trigonal MgTe (magnesium telluride) (No. 164) was studied in rev-vdW-DF2 (remark: without LO-TO splitting), where its highest optical phonon frequency at Γ equals 250 cm-1.